Computed values

GaBNAs (P3m1, trigonal), on the lattice of GaBNP
functional: PBE+D4
calculated E$_{g}$: 0.00 eV